Task: estimate the r2SCAN on HSE06 geometries result for the complex formed by a Si atom occupying a B lattice site and a C atom occupying a N lattice site in boron nitride (F-43m) (charge +1, spin 1/2, about C3v symmetry, nucleus: B with 4 N at 1.56 Å, 2.83 Å from the atom with the most spin, mean of 3 alike) (remark: probably depends on the cell's size).
Answer: ¹¹B quadrupolar coupling constant C<sub>Q</sub> 0.06 MHz and spin density integrated over the atom's Voronoi cell -0.003 electrons